Computed values

r2SCAN+rVV10 predicts that one triplet O2 molecule in amorphous CaMgSi2O6 (at one cell's lowest site, centred 2.45 Å from the nearest atom of the undisturbed glass, closest contact O to O 2.63 Å) (remark: not checked against measurements; a learned potential made the glass; the search can miss sites where the gas takes an electron or reacts) has a solution energy (from the free gas, negative if bound) of -0.08 eV and a zero-point correction to the solution energy of 0.04 eV.
optB86b-vdW on r2SCAN geometries gives calcium replacing scandium (CaSc) in scandium trialuminide (Pm-3m) (remark: not checked against measurements) a solution energy (against bulk Ca and bulk Sc) of 1.18 eV.
r2SCAN on r2SCAN+rVV10 geometries gives one N2 molecule in TiO<sub>2</sub> in the amorphous state (most stable site in a single supercell, center 2.21 Å from the nearest unperturbed host atom, shortest guest–host distance d(N–O) = 2.34 Å) (remark: not checked against measurements; a learned potential made the glass) a solution energy (from the free gas, negative if bound) of 1.43 eV.
r2SCAN gives an extra Mo atom in hydrogenated amorphous silicon carbonitride (SiCN:H) with 21% H (charge +2, Fermi level at mid-gap, mean over cells' lowest sites) (remark: not checked against measurements; the glass is a bond-switching model; the guest binds to a flaw of the glass in some cells; the glass settled further in some cells) a solution energy (against bulk Mo) of 3.22 eV and a solution energy (against a free Mo atom) of -2.39 eV.
PBE0-D3(BJ) on r2SCAN+rVV10 geometries predicts that one NH3 molecule in As<sub>2</sub>Se<sub>3</sub> in the amorphous state (most stable site in a single supercell, center 2.56 Å from the nearest unperturbed host atom, shortest guest–host distance d(N–As) = 2.50 Å) (remark: not checked against measurements; a learned potential made the glass) has a solution energy (from the free gas, negative if bound) of -0.58 eV.
r2SCAN predicts that an extra Hf atom in amorphous Ru70Ta30 (relaxed from the largest voids, mean over sites) (remark: not checked against measurements; a learned potential made the glass) has a solution energy (against bulk Hf) of -0.64 eV and a solution energy at the easiest hop's saddle (against bulk Hf) of 1.49 eV.
RPBE on rescaled r2SCAN geometries gives interstitial C in RuTi (Pm-3m) (most stable site, C next to 2 Ru and 4 Ti, C taken from diamond) (remark: not checked against measurements) a solution energy (without zero-point energy) of 1.27 eV.
r2SCAN predicts that yttrium interstitial in amorphous W<sub>2</sub>C (initially placed in the largest voids and relaxed, averaged over sites) (remark: not checked against measurements; a learned potential made the glass) has a solution energy (against bulk Y) of 0.26 eV.
RPBE on r2SCAN geometries gives tungsten interstitial in amorphous Ni<sub>55</sub>W<sub>45</sub> (initially placed in the largest voids and relaxed, averaged over sites) (remark: not checked against measurements; a learned potential made the glass) a solution energy (against bulk W) of 1.11 eV and a solution energy at the easiest hop's saddle (against bulk W) of 2.90 eV.
r2SCAN+rVV10 gives one triplet O2 molecule in MgAl<sub>2</sub>O<sub>4</sub> in the amorphous state (most stable site in a single supercell, center 2.6 Å from the nearest unperturbed host atom, shortest guest–host distance d(O–Mg) = 2.45 Å) (remark: not checked against measurements; a learned potential made the glass; the search can miss sites where the gas takes an electron or reacts) a solution energy (from the free gas, negative if bound) of 0.34 eV and a zero-point correction to the solution energy of 0.04 eV.
PBEsol on r2SCAN geometries predicts that a substitutional zinc atom (ZnZr) in zirconium (P6<sub>3</sub>/mmc) (remark: not checked against measurements) has a solution energy (against bulk Zn) of -0.22 eV.
RPBE on r2SCAN geometries gives nickel replacing silicon (NiSi) in trimolybdenum silicide (Pm-3n) (remark: not checked against measurements) a solution energy (against bulk Ni and bulk Si) of 1.07 eV.
PBEsol on r2SCAN geometries predicts that osmium replacing silicon (OsSi) in zirconium disilicide (Cmcm) (energetically preferred site among the inequivalent ones) (remark: not checked against measurements) has a solution energy (against bulk Os and bulk Si) of 1.52 eV.
optB86b-vdW on r2SCAN geometries gives a calcium interstitial defect (Ca<sub>i</sub>) in Ta<sub>5</sub>N<sub>6</sub> (P6<sub>3</sub>/mcm) (remark: not checked against measurements) a solution energy (against bulk Ca) of -0.26 eV.
PBEsol on r2SCAN geometries predicts that silver replacing aluminum (AgAl) in Ta<sub>2</sub>AlC (P6<sub>3</sub>/mmc) (remark: not checked against measurements) has a solution energy (against bulk Ag and bulk Al) of 1.06 eV.
RPBE on r2SCAN geometries gives Os on Al's site in Mo3Al (Pm-3n) (rich limits set by the pure elements or spontaneous vacancies, ignoring other compounds) (remark: not checked against measurements) a solution energy (Mo-rich, Os from bulk Os) of 0.54 eV and a solution energy (Al-rich, Os from bulk Os) of 1.46 eV.